Simulation summary

Si3As2 (space group P63/mmc) was studied in HSE06, where its calculated band-gap energy equals 1.64 eV.
Bi₂InLi₄Tl (space group P3̄m1, No. 164) was studied in r2SCAN+rVV10, where its bulk modulus K equals 33 GPa.
FeIr (space group I4₁/amd, No. 141) was studied in r2SCAN, where its formation energy from the elements equals -0.10 eV per atom.
Gd₃Nb₄O₃ (space group P2₁/m, No. 11) was studied in r2SCAN, where its magnetization M equals 0.00 μ_B/atom.
Al₂Mo₃N₆ (space group P6₃22, No. 182) was studied in r2SCAN, where its crystallographic density Dx equals 6.67 g/cm^3 and its cohesion energy equals 5.76 eV per atom.
C₃CoSc₂Ti (space group P4/mmm, No. 123) (double counting: fixed, bands: r2scan, kelvin: 600) was studied in r2SCAN+DMFT at 600 K with a fixed double counting, where its magnetic-ion contribution to the states at the poorer edge of the DMFT gap (0 if there is no gap or a wide band sets it) equals 0.00 %.
Al₂NbO₅ (space group P1̄, No. 2) was studied in r2SCAN, where its V/N equals 10.8 Å³ per atom.
TiMoSi2 (space group P21/m) was studied in r2SCAN, where its calculated band-gap energy equals 0.00 eV.
Within PBEsol+DMFT at 600 K with a fixed double counting, C₁₆CrTa₁₅ (space group Im3̄m, No. 229) (double counting: fixed, bands: pbesol, kelvin: 600) is found to have a magnetic-ion contribution to the states at the poorer edge of the DMFT gap (0 if there is no gap or a wide band sets it) of 0.00 %.
BaGe₂O₄ (space group Pna2₁, No. 33) was studied in r2SCAN, where its crystallographic density Dx equals 4.47 g/cm^3, its energy above the convex hull of competing phases equals 78 meV/atom and its cohesion energy equals 5.13 eV per atom.
In the lab, CuO (monoclinic, C2/c) shows an ordered moment of 0.6 μB (for Cu). Within r2SCANh, CuO (space group C2/c) is found to have a maximum magnetic moment on an individual atom of 0.68 μ_B, a volume magnetization μ0M of 0.00 T and an energy advantage of parallel spin alignment over the best alternative arrangement of -58 meV per magnetic atom.
Within r2SCAN+rVV10, ScNbSe4 (space group P1) (remark: the magnetic order is undecided) is found to have a magnetization M of 0.15 μ_B/atom.
GeMoO₄ (space group P1̄, No. 2) was studied in r2SCAN, where its bulk modulus K equals 244 GPa.
BaF₆Si (space group R3̄m, No. 166) was studied in r2SCAN, where its magnetization M equals 0.00 μ_B/atom.
Within r2SCAN+rVV10, a (010)-oriented C₂₆H₂₂O₂N₆S₁₆ surface (space group P1̄, No. 2) is found to have a surface energy γ of 0.11 J m-2.
Within diffusion Monte Carlo on cohesion (with LDA's fixed nodes), Ca(BrO3)2 (space group P-3) is found to have a DMC cohesive energy of 2.93 eV per atom.
Within r2SCAN+U, Ni2InAlO5 (space group P-1) is found to have a crystallographic density Dx of 5.90 g/cm^3 and an energy above the convex hull of competing phases of 43 meV/atom.
HfO₅W (space group P2₁/c, No. 14) was studied in r2SCAN+rVV10, where its V/N equals 12.0 Å³ per atom.
Within r2SCAN, Cr₄LuSi₂ (space group Pnnm, No. 58) is found to have a crystallographic density Dx of 6.95 g/cm^3, a cohesion energy of 4.27 eV per atom and a total DOS at the Fermi energy of 0.774 per eV per atom.
Si₆Sr (space group Cmcm, No. 63) was studied in r2SCAN, where its bulk modulus K equals 82 GPa.
Within r2SCAN, K3DyF6 (space group P-31m) is found to have a bulk modulus K of 17 GPa.
Within r2SCAN+U, CuFeIn₂O₅ (space group P6̄m2, No. 187) is found to have a V/N of 12.7 Å³ per atom.
Within r2SCAN, Co₅Fe₂Ga (space group P4/mmm, No. 123) is found to have a bulk modulus K of 190 GPa.
FeGaGe (space group Fddd) was studied in r2SCAN, where its magnetization M equals 0.65 μ_B/atom.